CuAl2 (I4/mcm), 0.2 at.% excess Cu
functional: r2SCAN + dilute-defect thermodynamics
remark: this method missed its lab check on diffusion in compounds; a lower path may exist
effective activation energy for diffusion in the basal plane via the Cu antisite-vacancy pair at 300 °C (formation + migration): 1.59 eV
Q_eff for basal-plane diffusion via divacancies at 300 °C, E_f + E_m: 3.00 eV